When Sc5MgIr4 intermetallic (P4/mmm) is calculated with r2SCAN meta-GGA, the density of states at the Fermi level is 0.37 per eV per atom.
We ran r²SCAN+U on strontium nickel iridium oxide (Sr3NiIr2O9) (P-3m1) and found that its density of states at the Fermi level is 0.19 per eV per atom.
We ran r2SCAN meta-GGA on BaMg4Al intermetallic (Pmma) and found that its density of states at the Fermi level is 0.37 per eV per atom.
When potassium gold iodide (K3AuI) (P21/m) is calculated with r²SCAN+rVV10, the density of states at the Fermi level is 0.24 per eV per atom.
When PtSi (P63/mmc) is calculated with r2SCAN meta-GGA, the density of states at the Fermi level is 0.31 per eV per atom.
When Y5Tl3 intermetallic (P63/mcm) is calculated with r2SCAN meta-GGA, the density of states at the Fermi level is 1.08 per eV per atom.
When yttrium titanium niobium germanide (Y2TiNbGe2) (P-4m2) is calculated with r2SCAN meta-GGA, the density of states at the Fermi level is 0.49 per eV per atom.
When Sc3SiTe2 (C2/m) is calculated with r2SCAN meta-GGA, the density of states at the Fermi level is 0.43 per eV per atom.